rev-vdW-DF2//r2SCAN+rVV10 run on a-SiO2 with Si-CH3 species at an areal density of 4.1 nm⁻², etch step (*O)2Si(CH3)2 + H2O(g) → (*O)Si(CH3)2(OH) + *OH (H2O breaking the Si-O back bond), at the Si that starts bonded to O at 1.64, O at 1.65, C at 1.84 and C at 1.85 Å, whose 1.64 Å bond breaks, 1.45 nm² cell (remark: not checked against measurements; may include the release of crowding strain; one patch of a glass that a learned potential made; one site of one small amorphous model) finished: reaction energy ΔEr (product relative to isolated reactants) = -0.38 eV
transition-state theory on rev-vdW-DF2//r2SCAN+rVV10 run on clean (0001) surface of ruthenium, reaction C6H18NSi2* + H2O → SiMe3(NHSiMe3) + OH* at a full inhibitor layer of hexamethyldisilazane (bound by SiMe3(NHSiMe3) → Si2C6H18N* + ½ H2; 1.9 per nm²), 1.57 nm² cell, gas at 10 Pa (remark: r2SCAN+rVV10 missed its lab check on layers' densities and losses) finished: activation energy for reaction out of the adsorbed state from the Arrhenius equation at 250 °C = 0.73 eV, log10 of the rate constant from the adsorbed state in s⁻¹ at 250 °C = 6.4, log10 of the reverse rate constant in s⁻¹ at 250 °C = 6.6, Arrhenius activation energy for desorption of the gaseous product at 250 °C = 0.71 eV, log10 of the rate coefficient for desorption of the gaseous product in s⁻¹ at 250 °C = 10.6, log10 of the probability of reaction per gas-surface collision at 250 °C = -6.8
scalar-relativistic PBE0 run on free pair of neutral oxygen and bismuth atoms, lowest electronic state found, relative to the separate atoms (remark: not checked against measurements) finished: interaction potential at an internuclear distance of 0.2 Å = 10442.9 eV, interaction potential at an internuclear distance of 0.25 Å = 6498.1 eV, interaction potential at an internuclear distance of 0.3 Å = 4207.1 eV, interaction potential at an internuclear distance of 0.35 Å = 2845.9 eV, interaction potential at an internuclear distance of 0.4 Å = 2001.9 eV, interaction potential at an internuclear distance of 0.45 Å = 1447.4 eV
RPBE//rev-vdW-DF2 run on reaction TiCpN* + H* → TiN* + CpH* on N/Ti-terminated TiN(100) (remark: only an estimate, as no saddle converged) finished: Ea relative to separately adsorbed reactants = 2.04 eV
r2SCAN+rVV10//rev-vdW-DF2 run on Hf(HCl)(NH2)Cl2 adsorbate on the Hf/N-terminated HfN(100) facet (remark: the same calculation in rev-vdW-DF2 missed its lab check; the program warned about an electronic state) finished: formation energy (reference phases: Hf(s), HCl(g), NH3(g), H2(g)) = -7.00 eV
DFT (r2SCAN) run on amorphous Ga-Zn mixed oxide with a molar Ga-to-Zn ratio of 2:1, Ga atom (neighbours O at 1.82, 1.87, 1.88 and 2.26 Å; H at 1.79 Å; nearest metal Zn at 2.90 Å; 1.76 Å from the defect) at an O vacancy holding one H (charge +1; as H on metal; the missing O was bonded to 3 Ga; nearest metals Ga at 1.8 Å, Ga at 2.0 Å, Ga at 2.3 Å, Zn at 3.2 Å and Ga at 3.3 Å) (remark: not checked against measurements; a learned potential made the glass; without the cell's charged background, about 0.2 eV higher per unit of positive charge; with the core hole its sign may differ) finished: ΔEB(Ga 1s, initial state) with respect to the pristine-film Ga average = 0.34 eV, initial-state Ga 1s core-level shift (CLS) from the same atom's binding energy in the pristine structure = 0.53 eV
TASK on r2SCAN+rVV10 geometries run on short-circuited Ru(0001)/Hf0.5Zr0.5O2(111)/Ru(0001) capacitor with a polar Pca2_1 film, 6 cation planes thick, ordered alloy, hcp Ru strained to fit the film, abrupt single-domain model, polarization counted from cubic fluorite, with Nb in place of all the outermost cations and 1/2 O added for each outermost cation at its top interface, polarized away from the top interface (remark: not checked against measurements) finished: out-of-plane internal field E_int in the film (positive if parallel to the polarization) = 5.2 MV/cm
HSE06-D3(BJ)//r2SCAN+rVV10 with a CCSD(T) cluster correction run on Si(100)-(2×1):Cl with one Cl on each dimer atom, etch step (*Si)SiCl3 + Cl(g) → *Si• + SiCl4(g) (Cl• breaking the last Si-Si back bond; once the site has reacted with 2 Cl2), 1.18 nm² cell (remark: not checked against measurements; includes the strain of a crowded layer; without the halogen atom's spin-orbit coupling) finished: adsorption energy of the reactant in the initial state, negative when bound = -0.14 eV
r2SCAN+rVV10 run on a free-standing (10-10) film of 9 cation layers cut from α (corundum, R-3c) Al2O3, indexed on a 4.8 × 4.8 × 13.0 Å cell, bare (remark: not checked against measurements; the k-mesh can miss a band edge) finished: E_vac − E_CBM(bulk) averaged over both faces = 0.70 eV
DD-PBE0 run on O interstitial in amorphous InGaZnO4 (cooling rate 270 K/ps), at a site where it rests at charge 0 as a peroxide ion, with O bonded to Zn at 1.91 Å, Zn at 1.98 Å, and O bonded to Ga at 1.91 Å, Zn at 2.16 Å, Fermi level at the conduction band minimum, against ½O2 (remark: a learned potential made the glass; not checked against measurements, and a related check on crystals missed; a single hole may be bound too weakly; one site in one model) finished: formation energy in charge state -1 = -0.48 eV
DFT (LDA) run on perovskite BaTiO3 with 3 Ca for Ba in 8 formula units, one quasi-random cell, stress-free, space group Pmm2, pseudocubic axes a ≤ b ≤ c, single domain at 0 K and fixed strain (remark: the same calculation in r2SCAN+rVV10 missed its lab check; the perovskite cell's tilts and polarity may come from its cation order; the cell is polar, so this may be a frozen ferroelectric's response) finished: mean static dielectric constant ε0 = 123, a-axis static dielectric constant = 163, b-axis static dielectric constant = 175, c-axis static κ = 30.8
r2SCAN-D4//PBE0-D3(BJ) run on gas-phase reaction GeH3(hmds) → GeH2 + SiMe3(NHSiMe3), hmds: bis(trimethylsilyl)amido (remark: not checked against measurements) finished: ΔH_298K for the reaction = 165.5 kJ/mol
RPBE//rev-vdW-DF2 run on reaction Ti(N(CH3)2)2Cl2(g) + 1/2 [AlCl3]2(g) + 3/2 H2(g) → TiAl(s) + 2 CH3NCH2(g) + 5 HCl(g) (remark: this method missed its lab check, putting depositions too far uphill) finished: reaction energy (electronic) = 8.14 eV, ΔG_rxn (200 °C, each gas at 1 bar) = 5.09 eV, ΔG_rxn (300 °C, each gas at 1 bar) = 4.53 eV, ΔG_rxn (400 °C, each gas at 1 bar) = 3.97 eV
binary-encounter-Bethe (BEB) theory on Hartree-Fock orbitals with an ωB97M-V threshold run on gaseous MoSF, name: fluorosulfidomolybdenum (remark: not checked against measurements; Hartree-Fock's electronic state may differ from DFT's) finished: total EI cross section (70 eV) = 8.82 Å², total EI cross section (100 eV) = 8.64 Å², total EI cross section (200 eV) = 7.01 Å², total EI cross section (500 eV) = 4.22 Å², total EI cross section (1000 eV) = 2.59 Å²
LC-ωPBE-D3(BJ)/SMD//B3LYP-D4 run on water attack on SiH2F-H with Si–H bond rupture in aqueous media, 3 further explicit waters, in pure water, associative path (remark: this method missed its lab check) finished: Gibbs free energy of association of the separated reactants into the reactant complex at 25 °C = 22.5 kJ/mol, relative free energy ΔG of the adduct IM1 at 25 °C (separated reactants taken as zero) = 17.3 kJ/mol, second-intermediate free energy referenced to the free reactants (adduct, 25 °C) = 60.2 kJ/mol, Gibbs energy of the third transition state relative to the separated reactants (Si-H breaks and H transfer, 25 °C) = 70.9 kJ/mol, free energy of the product complex with respect to the isolated reactants at 25 °C = -66.6 kJ/mol
ωB97M-V/SMD//B3LYP-D4 with no outer waters run on [RuF(H2O)5]³⁺ dissolved in water, octahedral, triplet finished: HOMO level = -12.676 eV, energy of the lowest unoccupied molecular orbital (which may be diffuse) = -3.456 eV, gas-to-solution transfer energy (continuum solvent model) = -2167.9 kJ/mol, dipole moment relative to the centre of mass = 14.68 D
transition-state theory on RPBE with r2SCAN+rVV10's prefactor run on a single Ag adatom on one layer of pseudomorphic Ag on Mo(110) (remark: not checked against measurements; the clean slab's structure differs between functionals; the added element's arrangement is assumed) finished: adatom hop rate per path along the easy diffusion direction at 25 °C = 4.1e+09 s⁻¹, adatom hop rate per path along the easy diffusion direction at 100 °C = 1.3e+10 s⁻¹, adatom hop rate per path along the easy diffusion direction at 250 °C = 5.2e+10 s⁻¹
ωB97X-D3(BJ) run on gas-phase addition reaction of WOCl4 with SiH2Cl2 giving W(SiH2ClO)Cl5 finished: entropy change from separated reactants to the transition state on the singlet potential energy surface at 298 K and 1 bar = -179.0 J/(mol K), change in zero-point energy on going from the free reactants to the singlet transition state = 3.6 kJ/mol
r2SCAN + defect scattering theory run on Ni2Al3 (P-3m1, trigonal), Co_Al, the 1a Al site (remark: not checked against measurements; the functionals differ widely) finished: isotropic average of the dilute-limit defect resistivity per at.% = 13.9 μΩ cm per at.%, dilute-limit defect resistivity per at.% for current along a = 12.1 μΩ cm per at.%, residual resistivity increase per at.% of defects along [001], dilute limit = 17.5 μΩ cm per at.%
hybrid DFT (HSE06) run on β-silicon nitride, Pd_Si, net spin 2 μB at charge 0 and 3 μB at charge -1 (remark: the spin is unsure) finished: charge-state transition level (0/-1) referenced to the VBM = 1.44 eV, charge-state transition level (0/-1) under the CBM = 4.33 eV
LAK on r2SCAN geometries run on am-In2O3, O atom (bonded to 3 In; 2.73 Å from the defect) at interstitial H (charge -1; as H on metal; nearest metals In at 1.8 Å, In at 2.0 Å, In at 3.1 Å, In at 3.4 Å and In at 3.4 Å) (remark: such values missed their lab check; a learned potential made the glass; usually not the lowest form at this charge; includes a lasting rearrangement of the glass) finished: nuclear quadrupole coupling constant C_Q of ¹⁷O = 5.55 MHz
r2SCAN on r2SCAN+rVV10 geometries run on amorphous ZrSiO4, reaction Zr-O + H2O → Zr-OH + H-O of one molecule with one Zr-O bond, at one 2.07 Å bond picked for a low transition state, with the attacked Zr bonded to 5 O, and the leaving O to 3 Zr at angles of 99° and 155° to the bond (remark: not checked against measurements; a learned potential made the glass; other bonds change too; the search is unsure in glasses with a metal) finished: energy of the molecular precursor state relative to the gas-phase molecule plus the empty glass = -1.15 eV
DFT (r2SCAN) run on amorphous In-Ga-Zn oxide (In:Ga:Zn = 1:4:1), hydroxyl's H at interstitial H (charge +1) (remark: such values missed their lab check, which had only other elements; a learned potential made the glass; some sites include a lasting rearrangement of the glass) finished: site-averaged ²H NMR quadrupolar coupling magnitude C_Q (8 sites) = 0.250 MHz, magnitude of the ²H NQCC C_Q, lowest of 8 sites = 0.150 MHz, largest absolute ²H quadrupole coupling constant C_Q among 8 sites = 0.289 MHz, standard deviation (1σ) of the magnitude of the ²H quadrupolar coupling constant C_Q over 8 sites = 0.050 MHz
LAK + Boltzmann transport with a constant mean free path run on Na2Li5Sn4 (R-3m), r2SCAN structure (remark: not checked against measurements) finished: transverse ordinary magnetoresistance Δρ/ρ0 (three-axis mean, B × mean free path = 100 T·nm) = 2.7 %, transverse ordinary magnetoresistance Δρ/ρ0 (three-axis mean, B × mean free path = 1000 T·nm) = 120 %, longitudinal orbital MR (three-axis average, field × mean free path = 100 T nm) = 0.98 %, longitudinal orbital MR (three-axis average, field × mean free path = 1000 T nm) = 33 %
HSE06 on r2SCAN+rVV10 geometries run on substrate-free Hf0.5Zr0.5O2 film 2 cation layers thick, cut parallel to the (-111) plane of the monoclinic P21/c crystal, Hf and Zr in alternate planes, in-plane lattice relaxed, with areas as cut, bare (remark: this method missed its lab check; the k-mesh can miss a band edge) finished: bulk-referenced IP of the surface with the higher vacuum energy = 7.94 eV, ionization energy from the bulk VBM at the surface with the lower vacuum level = 7.80 eV
DFT (r2SCAN) run on bismuth-doped tetragonal ZrO2 (space group P42/nmc) with Bi on 12.5% of its cation sites and compensating vacancies on 3.12% of its O sites, stress-free, one quasi-random Zr28Bi4O62 cell (remark: not checked against measurements; the tetragonal cell is distorted, and is tetragonal only on average) finished: ε∞ (mean) = 5.24
r2SCAN+rVV10 run on t-phase Hf0.5Zr0.5O2 (space group P42/nmc) with 6.25 cation% Ge, clamped to the polar phase's (001) plane at -3% biaxial strain, in its own lowest orientation, one quasi-random Hf15Zr15Ge2O64 cell (remark: the tetragonal cell is distorted, and is tetragonal only on average) finished: effective number of nearest neighbors of Ge = 4.0, d_mean(Ge), bond length = 1.771 Å, effective number of nearest neighbors of Hf = 6.2, d_mean(Hf), bond length = 2.099 Å, effective number of nearest neighbors of Zr = 6.5, d_mean(Zr), bond length = 2.128 Å
scalar-relativistic Hartree-Fock run on an isolated pair of neutral Sb and Bi atoms, lowest electronic state found, relative to the separate atoms (remark: not checked against measurements) finished: interaction potential at an internuclear distance of 0.9 Å = 604.5 eV, interaction potential at an internuclear distance of 1 Å = 385.4 eV, interaction potential at an internuclear distance of 1.1 Å = 247.5 eV
r2SCAN with half a core hole run on amorphous In-Zn mixed oxide with a molar In-to-Zn ratio of 1:3, O atom (neighbours Zn at 2.00 Å (which has 4 O), Zn at 2.02 Å (4 O), Zn at 2.13 Å (4 O), In at 2.16 Å (5 O)), defect-free, quenched sample 1, 1 eV broadening, energy scale calibrated to ZnO's measured peak (remark: such values missed their lab check; a learned potential made the glass) finished: oxygen K-edge XAS onset (0.25 Mb cross-section threshold) = 531.70 eV, centre of gravity of the oxygen K-edge X-ray absorption spectrum over 528–548 eV = 538.45 eV, X-ray absorption peak energy Ep (O K edge, 1st of 3 peaks) = 533.6 eV, O K-edge photoabsorption peak location (no. 2 of 3) = 535.5 eV, photon energy at the 3rd of 3 O K-edge absorption maxima = 538.1 eV
r2SCAN+rVV10 run on hydroxylated monoclinic ZrO2(-111) with 4.5 bridging OH nm⁻², full inhibitor layer of bis(dimethylamino)dimethylsilane (bound by SiMe2(NMe2)2 + H* → SiC4H12N* + C2H7N), 1.33 nm² cell, 2.3 molecules per nm² (remark: this method missed its lab check on layers' densities and losses) finished: mean per-molecule reaction energy (ΔE) = -1.62 eV, energy change on re-adsorption of the most loosely bound inhibitor molecule = -1.55 eV
RPBE-D3//r2SCAN+rVV10 run on HNMe2 adsorbed on hydroxylated β-Ga2O3(010), with 5.8 terminal OH and 5.8 bridging OH per nm², coverage 0.73 per nm², intact (remark: not checked against measurements) finished: adsorption energy, negative when adsorption is favourable = -1.10 eV
DFT (LDA) run on Al-Ta co-doped m-HfO2 (P21/c), 12.5 cat% Al and 12.5 cat% Ta, stress-free, one quasi-random Hf24Al4Ta4O64 cell (remark: not checked against measurements) finished: total energy relative to the ferroelectric orthorhombic phase (Pca21) = -62.7 meV per formula unit